DFT results

With MACE-MPA-0 (machine-learned potential), we obtain for NbTe4 in P4/mcc (-1.5% biaxial strain in the (100) plane) a strain energy per atom of 3.758 meV/atom and an average in-plane stress (tensile positive) of -1.400 GPa.
With SCAN+rVV10, we obtain for SiN2 in Pa-3 (-2.4% (001) biaxial strain) a calculated minimum direct energy gap of 6.317 eV.
With BEEF-vdW, we obtain for Ag2ZnGeSe2Te2 in C2 a volume of 29.4 Å^3/atom.
With DFT (PBEsol), we obtain for Sc2Rh4CdAl in P4/mmm a bulk modulus of 170 GPa.
Calculations on Cd3BeS2Te2 in Pmm2 with PET-MAD-S 1.6 (machine-learned potential) yield a bulk modulus of 52 GPa.
With rVV10, we obtain for NO2 in P-1 (at 1.5 GPa) a calculated band gap of 2.11 eV.
With DFT (r2SCAN), we obtain for ZnCu2Ag in P4/mmm a DOS within ~0.2 eV of EF of 0.276 states/eV per atom and a Fermi velocity averaged over the Fermi surface of 10.87 10⁵ m/s.
With hybrid DFT (HSE06), we obtain for UCuAs2 in P4/nmm (remark: doubtful: it includes the strain energy of another functional's geometry) a heat of formation of -0.85 eV atom⁻¹.